Calculated properties

rhombohedral InAlO$_{3}$ in R3 by DFT-PBEsol => theoretical band gap 2.4 eV
trigonal TiSTe in P3m1, neutral antisite tellurium on the titanium sublattice, 27 atoms/cell by PBE+D3(BJ) => mean outward shift of the defect site's first shell of neighbours 0.193 Å, largest shift of a host atom 0.198 Å
SiO2, (0001) film, about 7 Å thick, with S for the outermost O by DFT-PBEsol => ionization energy 7.1 eV
tetragonal KIn$_{2}$Ga$_{2}$ in I4/mmm, neutral antisite gallium on the indium sublattice, 25-atom supercell, elemental reference states by DFT-PBEsol => formation energy 0.1 eV